## [Ni(CH$_2$N$_5$)$_2$(OH)(H$_2$O)$_3$]⁻(aq), octahedral, triplet, ligand bound by 2 ring N; ligand, in any protonation state: 5-aminotetrazolate
ωB97M-V/SMD//B3LYP-D4 with no outer waters results
remark: a species may have a lower form
q$_{IAO}$(Ni): 1.34 e
mean intrinsic atomic orbital charge per 5-aminotetrazolate ligand: -0.84 e
average H2O ligand charge (IAO): 0.01 e
intrinsic atomic orbital (IAO) charge of the hydroxo ligand: -0.70 e
IAO partial charge of the most positively charged hydrogen atom: 0.421 e
electron spin population at the nickel centre: 1.75